DD-PBE0 on HSE06 geometries run on cubic Y2O3, substitutional Ca impurity at the Y site neighboring a substitutional Ge impurity at the Y site (Ca_Y–Ge_Y), charge +1, spin 1/2, on the Y site with 6 O at a mean 2.28 Å and the Y site with 6 O at a mean 2.28 Å, about C1 symmetry, nucleus: Y with 6 O at 2.24 to 2.36 Å, 4.95 Å from the atom with the most spin (remark: the isotropic part lacks core polarization) finished: isotropic ⁸⁹Y hyperfine coupling a = -0.94 MHz, axial ⁸⁹Y hyperfine coupling b (A∥ = a + 2b) = -0.53 MHz